Relaxed structures from a DFT study of interstitial H near the interface of amorphous HfO2 on amorphous Al2O3

They can include metastable forms and reference structures, such as a clean host or a free molecule. Learned potentials proposed many of the starting structures, and made any amorphous part.

A periodic cell (Al52HHf40O158, charge +1), relaxed in r2SCAN:
251
Lattice="11 0 0 0 11 0 0 0 23.3476" pbc="T T T"
Al 3.317 7.15 0.026
O 0.761 4.505 0.154
Hf 0.062 6.543 0.241
Hf 1.2 9.482 0.346
Hf 4.704 2.286 0.44
O 9.678 3.076 0.516
O 3.762 5.444 0.544
O 2.43 0.153 0.551
O 7.124 7.255 0.635
Hf 8.181 1.834 0.819
Hf 4.522 9.983 0.978
Hf 8.086 8.93 1.095
O 1.752 7.588 1.183
O 10.072 8.222 1.161
O 4.427 7.816 1.341
O 8.593 10.969 1.489
O 7.491 4.977 1.598
O 0.983 1.923 1.676
Hf 5.374 5.809 1.841
O 6.32 9.806 1.813
O 4.431 1.139 2.017
O 5.078 3.747 1.955
O 10.206 5.648 2.036
Hf 0.068 3.755 2.135
O 0.91 9.82 2.373
Hf 2.34 0.697 2.745
O 7.097 1.764 2.659
O 3.466 9.924 2.683
O 1.66 4.388 3.017
Hf 2.918 7.986 3.075
Hf 10.696 8.263 3.151
O 8.446 9.007 3.18
Hf 8.44 5.257 3.344
O 3.934 6.276 3.352
Hf 7.367 10.864 3.361
O 9.534 3.464 3.523
O 6.604 6.462 3.497
Hf 5.27 2.619 3.657
O 1.219 7.111 3.71
O 3.446 1.821 4.114
O 9.439 6.95 4.206
O 7.055 3.953 4.331
O 1.225 0.834 4.418
O 8.945 0.509 4.495
O 4.472 4.222 4.586
Hf 2.559 5.153 4.565
Hf 7.48 7.92 4.743
O 6.38 9.726 4.771
Hf 8.367 2.465 4.999
O 3.214 8.452 4.993
O 10.788 9.107 4.987
O 6.419 1.54 5.157
Hf 10.746 0.073 5.469
O 1.84 3.518 5.542
Hf 5.721 5.535 5.566
O 7.766 5.989 5.688
O 5.743 7.538 5.862
Hf 2.587 1.619 6.041
Hf 4.632 9.261 6.031
O 4.128 0.223 6.07
O 10.091 5.104 6.117
O 1.378 6.082 6.084
Hf 10.532 7.189 6.134
O 10.273 2.05 6.169
O 8.589 8.534 6.282
O 3.863 5.633 6.676
O 1.403 0.013 6.811
O 4.242 2.762 6.848
O 8.121 3.155 6.854
Hf 0.648 4.135 7.038
Hf 5.604 1.234 7.176
Hf 8.418 5.069 7.399
O 0.882 8.201 7.384
O 9.887 10.622 7.408
O 7.692 0.833 7.538
O 6.309 4.995 7.469
Hf 7.905 9.844 7.575
Hf 2.557 6.951 7.713
O 5.862 10.108 7.681
O 1.603 2.435 7.837
O 9.574 6.828 7.942
O 3.696 8.689 7.861
Hf 9.404 1.797 8.063
Hf 4.666 4.151 8.308
O 10.035 3.844 8.433
O 1.524 5.305 8.429
Hf 0.67 9.982 8.361
O 3.888 0.812 8.676
O 5.886 2.525 8.78
O 4.083 5.97 9.3
O 10.99 0.829 9.367
O 8.382 9.281 9.367
Hf 4.309 9.944 9.429
O 8.173 5.41 9.536
Hf 2.225 1.686 9.625
O 3.241 3.539 9.688
O 2.144 10.36 9.753
H 7.27 5.26 9.858
O 2.112 7.307 9.933
Hf 9.496 7.452 9.88
O 8.822 2.19 9.974
O 5.816 8.475 10.022
O 10.97 8.766 9.952
Hf 2.191 5.25 10.332
O 5.883 0.027 10.388
O 0.812 3.766 10.554
Hf 9.605 3.985 10.561
Hf 5.547 2.039 10.741
O 5.7 4.101 10.779
Hf 4.61 7.119 10.896
O 10.463 6.035 10.972
Hf 7.235 9.657 11.074
O 3.713 1.535 11.244
O 3.661 8.925 11.215
Hf 10.216 0.793 11.297
Hf 1.557 8.892 11.375
O 8.385 7.897 11.485
O 1.29 1.432 11.598
O 8.276 0.278 11.766
O 3.241 5.972 12.009
O 10.172 2.677 12.083
O 8.27 4.442 12.057
O 6.193 6.487 12.051
O 10.995 10.099 12.128
Al 0.887 3.156 12.23
Al 6.523 4.718 12.152
O 6.453 2.12 12.613
Al 2.759 1.206 12.73
Al 10.74 6.265 12.745
O 1.119 7.431 12.803
Al 7.518 7.351 12.986
O 6.838 9.108 12.997
O 0.64 4.766 13.069
O 2.145 10.441 13.206
Al 8.13 1.359 13.294
O 2.255 2.912 13.36
O 4.255 0.645 13.64
O 9.087 6.344 13.558
Al 2.767 6.608 13.637
O 9.839 0.738 13.674
O 6.612 4.583 13.914
Al 0.35 10.668 13.888
Al 8.404 4.557 14.009
O 3.557 8.197 13.99
Al 5.628 1.585 14.127
O 8.653 2.814 14.276
Al 3.597 10.021 14.266
O 7.017 0.51 14.481
O 4.389 5.865 14.475
Al 1.532 4.087 14.679
O 6.773 7.299 14.739
Al 6.839 9.749 14.66
O 0.882 1.199 14.886
Al 10.229 2.109 14.918
Al 4.918 7.537 15.018
O 1.957 5.836 15.065
Al 5.383 4.608 15.157
O 10.835 9.631 15.22
O 10.839 3.813 15.333
O 5.191 9.503 15.293
O 5.223 2.795 15.383
O 8.227 9.194 15.609
O 8.445 5.196 15.806
O 3.081 10.809 15.78
Al 8.213 7.318 15.9
Al 2.206 1.343 16.044
O 2.412 3.198 15.989
O 9.985 7.08 16.215
O 9.658 1.209 16.327
Al 10.259 5.186 16.442
Al 9.334 10.41 16.362
Al 0.07 8.448 16.512
O 4.315 7.338 16.676
Al 2.297 6.257 16.811
O 5.862 4.892 16.889
Al 4.352 10.305 17.009
Al 5.521 2.385 17.156
O 1.639 7.918 17.155
Al 7.649 4.657 17.335
O 0.745 5.499 17.35
O 5.325 0.714 17.36
O 7.261 2.847 17.353
O 7.365 7.173 17.488
Al 8.524 1.651 17.572
O 10.357 9.687 17.641
O 8.026 10.972 17.615
O 2.507 1.549 17.751
Al 2.555 3.389 17.784
Al 5.618 7.617 17.818
O 9.607 4.379 17.945
O 3.212 5.173 17.901
O 5.527 9.332 18.031
O 2.968 10.07 18.206
O 4.428 3.161 18.418
Al 4.922 4.975 18.465
Al 2.13 8.655 18.692
Al 6.866 10.263 18.697
O 1.187 3.539 18.953
Al 0.177 5.038 19.028
O 9.137 2.056 19.144
O 7.628 5.126 19.073
O 5.333 6.582 19.185
Al 10.706 10.374 19.242
Al 2.701 0.506 19.255
Al 8.014 6.98 19.276
O 9.733 6.894 19.515
O 7.647 8.868 19.514
O 0.87 0.633 19.553
Al 8.832 3.845 19.596
O 0.696 8.989 19.686
O 1.129 6.254 19.964
O 3.076 7.915 19.95
O 6.717 0.435 20.105
Al 1.015 2.302 20.203
O 2.768 1.988 20.297
O 5.375 4.435 20.282
Al 3.996 3.208 20.394
O 9.465 10.783 20.402
Al 8.28 1.282 20.545
O 10.285 4.235 20.549
Al 0.017 7.557 20.46
O 3.796 10.643 20.547
Al 2.702 6.306 20.782
O 7.865 3.053 20.89
Al 5.735 6.095 20.995
O 7.279 6.98 21.017
O 3 4.529 21.129
Al 7.26 8.723 21.224
Al 3.993 8.889 21.15
Al 5.298 0.31 21.266
O 5.085 2.247 21.437
O 5.675 9.375 21.566
Al 6.401 3.495 21.66
O 4.334 6.967 21.731
O 0.487 2.409 21.913
Al 9.558 10.627 22.146
O 0.087 8.089 22.177
O 8.49 1.009 22.326
Al 10.383 3.866 22.348
O 6.391 5.102 22.436
O 1.949 6.343 22.433
O 8.408 9.304 22.449
O 9.452 5.539 22.732
O 3.122 8.962 22.791
Al 2.518 4.558 22.904
O 0.093 10.953 22.906
O 5.183 0.393 23.047
O 2.832 2.793 23.241
Al 1.353 1.542 23.284
O 6.638 2.725 23.319
Al 7.786 5.734 23.335

A periodic cell (Al52HHf40O158, charge -1), relaxed in r2SCAN:
251
Lattice="11 0 0 0 11 0 0 0 23.3476" pbc="T T T"
O 0.742 4.518 0.153
Hf 0.025 6.555 0.2
Hf 4.686 2.306 0.438
Hf 1.171 9.496 0.365
O 2.397 0.165 0.545
O 9.662 3.07 0.532
O 3.728 5.451 0.515
O 7.115 7.245 0.637
Hf 8.154 1.838 0.803
Hf 4.51 9.982 0.951
O 1.722 7.577 1.15
O 10.075 8.253 1.139
Hf 8.062 8.932 1.096
O 4.406 7.822 1.302
O 8.584 10.978 1.481
O 7.471 4.96 1.586
O 0.988 1.943 1.691
Hf 5.339 5.825 1.841
O 6.308 9.818 1.786
O 4.391 1.168 2.01
O 5.055 3.767 1.955
O 10.186 5.674 2.025
Hf 0.069 3.786 2.155
O 0.908 9.806 2.385
O 7.043 1.757 2.616
O 3.451 9.939 2.637
Hf 2.349 0.724 2.764
Hf 2.889 8.002 3.049
O 1.637 4.398 3.068
Hf 10.67 8.244 3.151
O 8.441 9.01 3.168
Hf 8.413 5.257 3.332
O 3.897 6.286 3.309
Hf 7.383 10.885 3.366
O 9.543 3.49 3.548
O 6.591 6.456 3.491
Hf 5.277 2.64 3.665
O 1.211 7.121 3.716
O 3.465 1.841 4.14
O 9.414 6.94 4.211
O 7.079 3.961 4.345
O 8.956 0.545 4.489
O 1.252 0.846 4.452
O 4.497 4.244 4.6
Hf 2.582 5.186 4.618
Hf 7.455 7.925 4.742
O 6.337 9.736 4.701
O 3.21 8.54 4.929
O 10.777 9.116 4.97
Hf 8.386 2.501 5.066
O 6.445 1.558 5.159
Hf 10.759 0.074 5.489
O 1.891 3.533 5.59
Hf 5.712 5.546 5.65
O 7.741 6.041 5.766
O 5.742 7.575 5.86
Hf 4.625 9.28 6.017
O 4.163 0.263 6.061
Hf 2.611 1.626 6.102
O 1.331 6.062 6.105
O 10.261 2.051 6.194
O 10.063 5.117 6.186
Hf 10.515 7.201 6.152
O 8.559 8.617 6.232
O 3.812 5.849 6.486
O 1.396 0.013 6.838
O 8.095 3.184 6.913
O 4.333 2.833 6.974
Hf 0.654 4.159 7.064
Hf 5.643 1.245 7.183
O 0.921 8.201 7.36
O 9.892 10.605 7.407
O 7.726 0.821 7.539
O 6.282 5.027 7.542
Hf 8.422 5.118 7.519
Hf 7.921 9.827 7.621
Hf 2.57 6.927 7.722
O 5.877 10.126 7.653
O 1.6 2.433 7.836
O 9.561 6.968 7.917
O 3.704 8.695 7.852
Hf 9.426 1.79 8.102
O 10.055 3.802 8.425
Hf 0.63 9.934 8.393
O 1.515 5.318 8.482
O 3.853 0.818 8.607
Hf 4.853 4.045 8.588
O 5.99 2.389 8.901
O 4.097 5.91 9.24
O 10.957 0.801 9.384
O 8.432 9.258 9.408
Hf 4.295 9.984 9.401
Hf 2.195 1.678 9.616
O 8.407 5.481 9.576
O 2.127 10.359 9.723
O 3.237 3.509 9.771
O 0.012 8.65 9.947
O 8.87 2.192 10.04
O 2.259 7.292 9.988
Hf 9.426 7.328 9.957
O 5.82 8.507 9.963
O 5.91 0.007 10.338
O 0.832 3.604 10.435
Hf 2.172 5.195 10.418
Hf 9.631 4.04 10.536
O 5.697 4.026 10.785
Hf 4.528 7.176 10.776
Hf 5.61 1.945 10.868
O 10.619 5.986 11.018
Hf 7.231 9.632 11.065
O 3.748 1.408 11.219
O 3.667 9.005 11.197
Hf 10.177 0.854 11.338
Hf 1.554 8.899 11.367
O 8.312 7.869 11.547
O 1.315 1.349 11.573
O 8.236 0.282 11.782
Al 6.572 4.851 12.04
O 3.398 5.968 11.976
O 6.094 6.565 12.014
O 8.32 4.566 12.061
O 10.971 10.097 12.095
O 10.264 2.754 12.157
Al 1.011 3.062 12.158
Al 2.789 1.079 12.704
O 6.454 2.063 12.703
O 1.261 4.753 12.719
Al 0.083 6.077 12.747
O 1.248 7.416 12.783
O 6.664 9.213 12.991
Al 7.257 7.498 13.051
O 2.129 10.373 13.193
Al 8.088 1.29 13.368
O 2.323 2.715 13.372
O 9.824 0.717 13.638
Al 2.824 6.528 13.586
O 4.257 0.566 13.667
O 6.662 4.674 13.829
Al 8.486 4.491 13.941
H 8.588 7.245 13.949
Al 0.321 10.626 13.868
O 10.001 5.542 13.966
O 3.502 8.161 14.026
Al 5.599 1.533 14.196
O 8.637 2.762 14.289
Al 3.546 9.973 14.303
O 4.358 5.825 14.53
O 6.984 0.47 14.562
Al 1.71 3.954 14.629
Al 6.712 9.711 14.72
O 6.51 7.443 14.824
O 0.86 1.111 14.878
Al 10.261 2.072 14.873
O 1.939 5.766 15.002
Al 5.478 4.631 15.12
Al 4.763 7.523 15.11
O 0.025 3.66 15.219
O 10.759 9.629 15.197
O 5.28 2.832 15.352
O 5.069 9.535 15.377
O 8.126 9.239 15.65
O 8.395 5.206 15.76
Al 8.134 7.36 15.784
O 2.979 10.754 15.796
Al 10.312 5.338 15.88
Al 2.159 1.294 16.045
O 2.537 3.116 15.97
O 9.9 7.162 16.166
O 9.633 1.209 16.299
Al 9.264 10.428 16.355
Al -0.001 8.474 16.5
Al 2.221 6.235 16.764
O 4.199 7.345 16.761
O 5.869 4.883 16.883
Al 4.293 10.322 17.013
Al 5.518 2.43 17.134
O 0.621 5.492 17.144
O 1.567 7.907 17.127
O 5.234 0.764 17.278
Al 7.728 4.665 17.337
O 7.251 2.853 17.381
O 7.319 7.193 17.453
O 7.991 0.019 17.631
Al 8.544 1.69 17.57
O 10.311 9.722 17.629
O 2.411 1.521 17.757
Al 2.534 3.352 17.763
Al 5.586 7.643 17.814
O 9.532 4.304 17.941
O 3.142 5.159 17.865
O 5.487 9.364 18.048
O 2.919 10.072 18.229
O 4.386 3.165 18.401
Al 4.88 4.99 18.416
Al 2.079 8.641 18.659
Al 6.857 10.259 18.697
Al 0.061 5.038 18.811
O 1.121 3.558 18.863
O 7.595 5.14 19.086
O 9.147 2.013 19.167
O 5.29 6.587 19.169
Al 7.968 6.971 19.234
Al 10.655 10.38 19.239
Al 2.611 0.515 19.273
O 9.689 6.863 19.448
O 7.617 8.862 19.504
O 0.793 0.653 19.589
Al 8.808 3.827 19.588
O 0.643 8.98 19.654
O 1.075 6.224 19.836
O 3.014 7.913 19.936
O 6.671 0.425 20.102
Al 0.912 2.374 20.175
O 2.686 2.031 20.266
O 5.324 4.441 20.264
Al 3.947 3.215 20.362
Al 10.971 7.52 20.392
O 9.404 10.74 20.402
Al 8.241 1.266 20.533
O 10.279 4.151 20.552
O 3.729 10.661 20.561
Al 2.624 6.289 20.716
O 7.795 3.029 20.843
Al 5.696 6.099 20.967
O 7.24 6.987 21.003
O 2.948 4.532 21.1
Al 3.939 8.888 21.131
Al 7.215 8.723 21.211
Al 5.246 0.318 21.253
O 5.029 2.25 21.413
O 5.623 9.38 21.548
Al 6.351 3.499 21.623
O 4.297 6.976 21.705
O 0.475 2.4 21.935
O 0 8.04 22.114
Al 9.517 10.612 22.141
O 8.471 1.015 22.313
Al 10.364 3.849 22.355
O 6.358 5.103 22.412
O 1.904 6.349 22.38
O 8.345 9.311 22.45
O 9.416 5.513 22.72
O 3.079 8.968 22.775
Al 2.486 4.568 22.876
O 0.047 10.924 22.907
O 5.157 0.411 23.036
O 2.818 2.811 23.234
Al 1.351 1.565 23.292
O 6.612 2.732 23.287
Al 7.753 5.718 23.323
Al 3.284 7.152 23.333

A periodic cell (Al52HHf40O158, charge -1), relaxed in r2SCAN:
251
Lattice="11 0 0 0 11 0 0 0 23.3476" pbc="T T T"
Al 3.345 7.144 0.015
O 0.79 4.503 0.143
Hf 0.083 6.54 0.24
Hf 1.218 9.485 0.336
Hf 4.738 2.288 0.449
O 2.446 0.152 0.522
O 9.703 3.068 0.495
O 3.783 5.44 0.531
O 7.159 7.262 0.589
Hf 8.201 1.835 0.803
Hf 4.532 9.977 0.958
O 10.087 8.226 1.14
Hf 8.098 8.938 1.073
O 1.776 7.588 1.158
O 4.452 7.812 1.327
O 8.619 10.975 1.45
O 7.501 4.983 1.579
O 1.017 1.934 1.67
O 6.335 9.811 1.776
Hf 5.375 5.812 1.859
O 4.421 1.153 2.016
O 5.086 3.755 1.954
O 10.222 5.65 2.01
Hf 0.083 3.767 2.151
O 0.911 9.83 2.346
O 7.069 1.755 2.609
O 3.461 9.932 2.633
Hf 2.354 0.715 2.764
O 1.653 4.403 3.046
Hf 2.912 7.997 3.064
Hf 10.678 8.295 3.147
O 8.443 9.026 3.153
Hf 8.429 5.263 3.34
O 3.918 6.284 3.342
Hf 7.372 10.878 3.35
O 9.537 3.475 3.51
O 6.598 6.481 3.461
Hf 5.267 2.629 3.674
O 1.206 7.148 3.701
O 3.457 1.825 4.143
O 9.412 6.959 4.176
O 7.072 3.974 4.306
O 1.223 0.87 4.415
O 8.927 0.541 4.478
O 4.476 4.224 4.615
Hf 2.565 5.182 4.622
Hf 7.435 7.941 4.723
O 6.336 9.768 4.721
O 3.193 8.58 4.932
Hf 8.354 2.502 5.034
O 10.772 9.151 4.953
O 6.399 1.584 5.16
Hf 10.74 0.111 5.468
O 1.854 3.54 5.578
Hf 5.662 5.571 5.636
O 7.698 6.057 5.723
O 5.718 7.606 5.85
Hf 4.593 9.304 6.047
O 4.122 0.29 6.122
Hf 2.572 1.659 6.121
O 10.229 2.081 6.146
O 10.027 5.117 6.11
O 1.302 6.074 6.081
Hf 10.503 7.206 6.104
O 8.559 8.622 6.196
O 3.77 5.873 6.472
O 1.372 0.048 6.812
O 8.044 3.197 6.865
O 4.256 2.844 7.007
Hf 0.603 4.169 7.051
Hf 5.598 1.286 7.216
O 0.887 8.228 7.333
O 9.861 10.642 7.375
O 7.679 0.86 7.489
O 6.214 5.012 7.501
Hf 8.376 5.124 7.455
Hf 7.879 9.873 7.539
Hf 2.508 6.942 7.721
O 5.835 10.168 7.685
O 9.539 6.952 7.839
O 3.654 8.715 7.848
O 1.54 2.457 7.859
Hf 9.386 1.812 8.065
O 9.988 3.829 8.367
Hf 0.604 9.966 8.37
O 1.428 5.346 8.46
Hf 4.772 4.086 8.608
O 3.81 0.86 8.733
O 5.921 2.436 8.935
O 4.056 5.973 9.231
O 10.93 0.845 9.343
O 8.353 9.343 9.331
Hf 4.232 9.977 9.428
O 8.3 5.517 9.486
Hf 2.14 1.72 9.69
O 2.074 10.352 9.745
O 3.094 3.584 9.75
Hf 9.352 7.385 9.844
O 8.756 2.219 9.939
O 10.923 8.738 9.897
O 2.122 7.317 9.959
O 5.764 8.542 9.967
O 5.77 0.034 10.448
Hf 2.063 5.266 10.434
O 0.564 3.813 10.546
Hf 9.46 4.06 10.462
O 5.569 4.071 10.83
Hf 4.534 7.169 10.798
Hf 5.502 1.99 10.907
O 10.404 6.188 11.048
Hf 7.199 9.704 11.028
O 3.605 8.972 11.203
Hf 10.206 0.846 11.289
Hf 1.484 8.883 11.347
O 3.633 1.624 11.364
O 8.226 7.926 11.402
O 1.214 1.388 11.568
O 8.244 0.301 11.777
O 8.215 4.563 12.015
O 3.322 6.072 11.999
O 6.081 6.561 12.026
O 10.041 2.674 12.085
Al 6.486 4.835 12.101
O 10.924 10.062 12.108
H 1.427 5.079 12.239
Al 0.526 3.647 12.366
O 6.429 2.073 12.703
Al 2.556 1.301 12.787
Al 10.48 6.504 12.827
O 1.055 7.424 12.862
Al 7.356 7.475 12.941
O 6.731 9.197 12.954
O 2.096 10.409 13.175
Al 8.125 1.294 13.347
O 1.894 3.062 13.385
O 10.445 4.829 13.393
Al 2.695 6.579 13.591
O 9.844 0.676 13.711
O 8.908 6.926 13.705
O 4.062 0.779 13.795
Al 8.581 4.446 13.865
O 6.704 4.639 13.873
Al 0.328 10.595 13.854
O 3.456 8.166 14.031
Al 5.585 1.535 14.196
O 8.673 2.731 14.329
Al 3.506 10.006 14.264
O 6.976 0.451 14.522
O 4.375 5.819 14.493
O 6.639 7.418 14.734
Al 6.796 9.671 14.677
O 0.955 1.125 14.862
Al 10.282 2.029 14.929
Al 1.613 3.938 14.923
O 1.938 5.714 15.024
Al 4.834 7.513 14.995
Al 5.479 4.621 15.11
O 10.854 9.587 15.223
O 5.114 9.521 15.266
O 5.312 2.827 15.382
O 10.972 3.62 15.535
Al 8.342 7.247 15.607
O 8.245 9.17 15.573
O 8.557 5.158 15.694
O 2.982 10.637 15.839
O 2.613 3.049 16.03
Al 2.232 1.211 16.083
O 10.083 7.027 16.18
O 9.732 1.138 16.346
Al 9.353 10.355 16.341
Al 10.337 5.148 16.398
Al 0.111 8.411 16.509
O 4.293 7.302 16.68
Al 2.382 6.229 16.79
O 5.917 4.907 16.861
Al 4.373 10.237 16.968
Al 5.589 2.371 17.126
O 1.682 7.88 17.148
O 5.295 0.702 17.253
O 7.323 2.861 17.339
Al 7.715 4.737 17.27
O 0.831 5.453 17.325
O 7.474 7.064 17.368
Al 8.568 1.638 17.536
O 10.377 9.645 17.641
O 8.04 10.966 17.587
Al 5.72 7.548 17.708
O 2.501 1.466 17.79
Al 2.642 3.301 17.82
O 9.656 4.411 17.931
O 3.27 5.115 17.891
O 5.614 9.277 17.93
O 3.054 10.015 18.253
O 4.492 3.113 18.413
Al 4.988 4.949 18.443
Al 2.179 8.609 18.681
Al 6.911 10.216 18.66
O 1.233 3.499 18.944
Al 0.225 5.005 18.993
O 7.66 5.107 19.048
O 9.187 2.038 19.113
O 5.414 6.575 19.13
Al 8.063 6.952 19.209
Al 10.739 10.336 19.235
Al 2.738 0.451 19.287
O 9.774 6.883 19.496
O 7.692 8.83 19.463
O 0.906 0.583 19.602
Al 8.861 3.83 19.552
O 0.742 8.955 19.671
O 1.167 6.219 19.947
O 3.116 7.877 19.948
O 6.742 0.402 20.062
Al 1.051 2.271 20.201
O 2.809 1.968 20.291
O 5.393 4.435 20.259
Al 4.035 3.191 20.39
Al 0.056 7.526 20.448
O 9.484 10.761 20.379
Al 8.304 1.267 20.501
O 10.312 4.206 20.528
O 3.831 10.621 20.573
O 7.874 3.029 20.83
Al 2.737 6.278 20.772
Al 5.788 6.091 20.955
O 7.334 6.965 20.977
O 3.031 4.506 21.126
Al 4.04 8.856 21.142
Al 7.313 8.699 21.184
Al 5.344 0.291 21.259
O 5.131 2.229 21.411
O 5.727 9.357 21.532
Al 6.437 3.485 21.636
O 4.386 6.949 21.714
O 0.528 2.403 21.909
Al 9.572 10.631 22.129
O 0.111 8.07 22.159
O 8.504 1.014 22.29
Al 10.415 3.862 22.335
O 6.442 5.094 22.39
O 1.984 6.336 22.414
O 8.434 9.302 22.42
O 9.48 5.529 22.713
O 3.16 8.949 22.774
Al 2.543 4.552 22.899
O 0.104 10.945 22.891
O 5.219 0.392 23.04
O 2.871 2.791 23.233
Al 1.389 1.548 23.285
O 6.663 2.734 23.298
Al 7.812 5.73 23.319
